First-principles data

Q: What does r2SCAN give for the Zr$_{2}$Cu$_{2}$In(112) surface (P4$_{2}$/mnm)?
A: The vacuum work function is 3.90 eV.

Q: What does r2SCAN give for the (100) surface of MnPd2 (Cmmm)?
A: The vacuum work function is 4.54 eV.

Q: What does r2SCAN give for the Mg$_{2}$In$_{5}$(100) surface (C2/c)?
A: The vacuum work function is 4.02 eV.

Task: estimate the r2SCAN result for the Zr$_{4}$IrCu(332) surface (I422).
Answer: vacuum work function 3.87 eV

Task: estimate the r2SCAN result for the (310) surface of CaCu2Sn2 (C2/m).
Answer: vacuum work function 3.86 eV

Q: What does r2SCAN give for the CoGaGe(001) surface (P2$_{1}$/m) (no spin)?
A: The vacuum work function is 4.12 eV.

Q: What does r2SCAN give for the IrZn$_{3}$(110) surface (Pm-3m)?
A: The vacuum work function is 3.65 eV.

Task: estimate the r2SCAN result for the Ni2In-type MnNiGa(10-12) surface.
Answer: vacuum work function 4.52 eV

Task: estimate the r2SCAN result for the Sc$_{12}$Co$_{6}$In(301) surface (Im-3).
Answer: vacuum work function 3.21 eV

Q: What does r2SCAN give for the BaAl$_{2}$Ge$_{2}$(001) surface (I4/mmm)?
A: The vacuum work function is 1.43 eV.

Q: What does r2SCAN give for the Ba$_{3}$In$_{2}$Sn$_{2}$(001) surface (Immm)?
A: The vacuum work function is 1.85 eV.

Q: What does r2SCAN give for the Mg$_{14}$Ag$_{13}$(110) surface (Pm-3m)?
A: The vacuum work function is 4.07 eV.

Task: estimate the r2SCAN result for the Ti$_{6}$Sn$_{2}$N(21-30) surface (P-3m1).
Answer: vacuum work function 3.78 eV

Task: estimate the r2SCAN+rVV10 result for the TiNbRu$_{2}$(211) surface (Fm-3m).
Answer: vacuum work function 3.95 eV

Task: estimate the r2SCAN result for the Ta$_{3}$MoCo$_{2}$(100) surface (Fmm2) (no spin).
Answer: vacuum work function 4.23 eV

Q: What does r2SCAN give for the (0001) surface of Er5Ge3N (P63/mcm)?
A: The vacuum work function is 2.74 eV.

Q: What does r2SCAN give for the (110) surface of Mn3Fe (Pmmm)?
A: The vacuum work function is 4.53 eV.

Task: estimate the r2SCAN result for the TmPt$_{2}$Si(301) surface (Pnma).
Answer: vacuum work function 4.27 eV

Q: What does r2SCAN+rVV10 give for the ZrTiAs(112) surface (Pnma)?
A: The vacuum work function is 3.73 eV.

Task: estimate the r2SCAN result for the Ho$_{6}$NiBi$_{2}$(10-10) surface (P-62m).
Answer: vacuum work function 3.28 eV

Q: What does r2SCAN+rVV10 give for the YIrCu(101) surface (Pnma)?
A: The vacuum work function is 4.33 eV.

Task: estimate the r2SCAN result for the (100) surface of MgPdTe (F-43m).
Answer: vacuum work function 4.10 eV

Q: What does r2SCAN give for the Zr$_{4}$Zn$_{2}$O(100) surface (C2/m)?
A: The vacuum work function is 3.86 eV.

Q: What does r2SCAN give for the tetragonal NbRu(001) surface?
A: The vacuum work function is 3.88 eV.

Task: estimate the r2SCAN result for the Ag$_{5}$Ga$_{2}$(010) surface (C2/c).
Answer: vacuum work function 4.43 eV

Q: What does r2SCAN give for the TiIr(131) surface (Cmmm)?
A: The vacuum work function is 4.12 eV.

Task: estimate the r2SCAN+rVV10 result for the (20-21) surface of Na6LiBa2 (P-3m1).
Answer: vacuum work function 2.72 eV

Task: estimate the r2SCAN result for the Hf$_{3}$AlN(010) surface (Cmcm).
Answer: vacuum work function 4.72 eV

Task: estimate the r2SCAN result for the CoIn$_{8}$(0001) surface (P-62m).
Answer: vacuum work function 3.83 eV

Task: estimate the r2SCAN result for the CaCu$_{4}$Sn$_{2}$(110) surface (I4/mcm).
Answer: vacuum work function 3.05 eV

Q: What does r2SCAN give for the Sc$_{5}$Ge$_{4}$(101) surface (Pnma)?
A: The vacuum work function is 4.14 eV.

Q: What does r2SCAN give for the CsAu$_{3}$Si$_{2}$(100) surface (Pmmn)?
A: The vacuum work function is 3.61 eV.